gas-phase dissociative ionization e⁻ + SiH2(NMe2) → SiH2 + NMe2⁺ (rearranged) + 2 e⁻ / r²SCAN-D4//ωB97X-D3(BJ) (remark: not checked against measurements) / thermochemical threshold energy at 0 K 9.09 eV
gas-phase dissociative electron attachment e⁻ + SiF3(OtBu) → SiF2(OtBu)⁻ + F / CCSD(T)//ωB97X-D3(BJ) (remark: not checked against measurements) / thermochemical threshold energy at 0 K 5.14 eV